{"compound": "tetragonal GdNaF₄", "space_group": "I4₁/amd, #141", "method": "hybrid DFT (HSE06)", "calculated band gap [eV]": 9.02}